| compound | symmetry | method | shear modulus [GPa] | Young's modulus [GPa] |
|---|---|---|---|---|
| ScOsB2 | Pnma | DFT (r2SCAN) | 140 | 351 |
| Sc2InSe4 | Cmcm | DFT (r2SCAN) | 29 | 75 |